[LDA] BaPbTi2O6 (P4/mmm), -2.25% (001) biaxial strain: energy relative to the unstrained cell = 15.94 meV/atom, mean in-plane stress, positive in tension = -9.742 GPa
[LDA] Sb2Te2S (R3m): hole mass (harmonic mean over directions) = 0.255 m_e, shear modulus (Hill average) = 29.15 GPa, Young's modulus (Hill average) = 72.95 GPa, elastic constant C11 = 94.03 GPa, elastic constant C12 = 29.55 GPa
[SevenNet-0 (machine-learned potential)] Sb2Pb2O7 (Fd-3m): formation energy = -1.35 eV per atom
[PBEsol] LaScB2Te6 (R-3): formation energy = -0.33 eV per atom